Crystal; Case; Theory; on-site force constant of Nb along the softest direction [eV/Å²]; on-site IFC of Nb (intermediate axis) [eV/Å²]; on-site spring constant k_max of niobium in the direction of greatest stiffness [eV/Å²]
Si; substitutional niobium (NbSi), charge +1, Nb relaxed off the site; r2SCAN; 6.6; 17.4; 17.4